Simulation summary

formula & space group & case & method & remark & highest zone-center phonon [cm⁻¹] \\
\hline
Ni4N & Pm-3m & - & SevenNet-l3i5 (machine-learned potential) & without LO-TO splitting & 512 \\
SbP$_3$O$_4$F$_4$ & #1 & constrained to the AsP$_3$O$_4$F$_4$ lattice & rVV10 & without LO-TO splitting & 887 \\
Rh7Ga & Fm-3m & on the lattice of Co7Ga & HSE06 & without LO-TO splitting & 378 \\
NaSrSb & #216 & - & PET-OMAD-S (machine-learned potential) & without LO-TO splitting & 138 \\
Ti$_4$TaCo$_3$ & #123 & +1.6% axial strain in the [110] direction & r2SCAN & without LO-TO splitting & 322 \\
ordered Hf$_{0.5}$Ti$_{0.5}$C & #59 & - & HSE06 & without LO-TO splitting & 706 \\
CaAg$_2$Se$_2$ & #164 & - & HSE06 & without LO-TO splitting & 189 \\
TaCo$_4$Al$_5$ & #123 & - & SevenNet-0 (machine-learned potential) & without LO-TO splitting & 373 \\
CoAlSb & #216 & - & SevenNet-l3i5 (machine-learned potential) & without LO-TO splitting & 258 \\
Cd2Zn2STe3 & Pmm2 & - & r2SCAN & without LO-TO splitting & 250 \\
YNi$_3$Cu$_2$ & #191 & (0001) plane strained biaxially by +1.5% & MACE-MPA-0 (machine-learned potential) & without LO-TO splitting & 277 \\
Na₂InBiI₆ & R3, #146 & - & HSE06 & without LO-TO splitting & 131 \\
Ba$_2$SrCaSb$_2$ & #115 & - & HISS & without LO-TO splitting & 176 \\
Rb$_5$AuO$_2$Te & #123 & - & PBEsol & without LO-TO splitting & 587 \\
LiCu$_2$Ge & #225 & - & PET-OMAD-S (machine-learned potential) & without LO-TO splitting & 405 \\
orthorhombic ZnSiN2 & Pna21 & -1% biaxial strain in the (001) plane & r2SCAN & without LO-TO splitting & 956 \\